Calculated properties

1. O vacancy near the interface of nitrided SiO2 on 4H-SiC(11-20), layer: amorphous SiO₂, distance from interface 1: 2.0 Å, bonded atoms: 2 Si: HSE06 (remark: one site in one model) total spin magnetization in charge state +2 0.00 μ_B, minimum silicon–silicon separation across the vacancy in the +2 charge state 4.39 angstrom